r²SCAN+rVV10 with HSE06 band edges run on trigonal Co2AlSi2(01-11)/tetragonal CuGaSe2(110) contact (remark: this method failed a lab check: a barrier's change between two metals on one substrate) finished: n-SBH = 0.53 eV, p-SBH = 0.84 eV
r²SCAN+rVV10 with HSE06 band edges run on orthorhombic Cu3Al(021)/hexagonal Si3N4(10-10) contact (remark: this method failed a lab check: a barrier's change between two metals on one substrate) finished: n-SBH = 3.63 eV, p-SBH = 2.16 eV
r²SCAN+rVV10 run on hexagonal Ti2AlC(0001)/monoclinic AlGa3N4(010) [wurtzite (11-20)] interface finished: shortest interatomic distance across the interface = 1.94 Å, potential step due to the interface dipole = 0.83 eV
r²SCAN with HSE06 band edges run on CaGe/α-Ga2O3(0001) (remark: this method failed its lab check) finished: n-SBH = -0.09 eV, p-SBH = 4.71 eV
r²SCAN+rVV10 with HSE06 band edges run on 1L-α-In2Se3 (octahedral In down) supported on 1T-TaS2 (remark: this method failed a lab check: a barrier's change between two contacts, against spectra) finished: n-SBH = 0.014 eV, p-SBH = 1.524 eV
r²SCAN with HSE06 band edges run on largely disordered Pb gate on amorphous HfO2, interfacial oxygen 2 nm⁻² (remark: a learned potential made the glass; doubtful) finished: p-SBH = 3.401 eV
r²SCAN+rVV10 with HSE06 band edges run on monoclinic TaSb2(10-1)/tetragonal Sr4As2O(001) contact (remark: this method failed a lab check: a barrier's change between two metals on one substrate) finished: n-SBH = 1.07 eV, p-SBH = 0.68 eV
HSE06 + spin-orbit coupling run on Ga0.375In0.625Sb/InSb0.6875As0.3125, (110) orientation, at the in-plane lattice constant of InSb0.6875As0.3125 (remark: a layer has next to no gap) finished: conduction band offset ΔE_c (positive if lower in Ga0.375In0.625Sb) = -0.293 eV, valence band offset ΔE_v (positive if lower in InSb0.6875As0.3125) = 0.135 eV, theoretical band gap E_g of Ga0.375In0.625Sb = 0.092 eV, theoretical band gap E_g of InSb0.6875As0.3125 = -0.066 eV